NbWAl [Imma]
functional: OFR2
theoretical band gap: 0.00 eV